Calculated properties

formula  space group  method  result
ZrInCuSe<sub>3</sub>  Cmcm, orthorhombic  r2SCAN  nearest neighbours (Cu–Se) 2.40 Å; nearest neighbours (Zr–Se) 2.72 Å; nearest neighbours (In–Se) 3.23 Å
C10H5BrF6O3S  P-1  r2SCAN+rVV10  energy of formation -0.69 eV per atom
TmBa<sub>2</sub>O<sub>3</sub>Cl  P4/nmm, tetragonal  r2SCAN shifted to the HSE06 gap  refractive index at 589 nm (across c) 1.89; refractive index at 589 nm (along c) 1.92
La6PdTe2  P-62m  r2SCAN+rVV10  magnetisation 0.012 T; spin polarisation at Fermi level -3 %
C<sub>17</sub>H<sub>17</sub>NO<sub>2</sub>S  P-1, triclinic  r2SCAN+rVV10  energy above hull 178 meV/atom; cohesive energy 4.97 eV/atom; density 1.44 g/cm³
Bi<sub>3</sub>CuZr<sub>5</sub>  P6<sub>3</sub>/mcm, hexagonal  r2SCAN  permittivity at 633 nm (ε1) 4.2; permittivity at 633 nm (ε2) 19
Nb3Te2Se4  P3m1  HSE06  sizes of the largest moments within atomic spheres (Nb) 0.63 μB
C<sub>10</sub>H<sub>10</sub>Cl<sub>4</sub>N<sub>4</sub>Zn  C2/c, monoclinic  r2SCAN+rVV10  distance to the next valence band 0.00 eV